{"formula": "Sn2BiSbSe5", "sg": "Cmc21", "xc": "r2SCAN", "volume [Å³/atom]": 30.4}